crystal & functional & interface energy [J/m²] \\
\hline
GaSb (001) contacted by Cu & DFT-r2SCAN & 0.940 \\
SiGe (110) contacted by W & DFT-r2SCAN & 1.55 \\